1. Mo5Nb2Ta(100) (I4/mmm), 11.2 Å thick film: DFT (PBEsol) surface energy 2.97 J/m2
2. Ni4Rh5(001) (I4/mmm), 3.6 Å thick film: DFT (r2SCAN) (remark: doubtful) surface energy 2.41 J/m2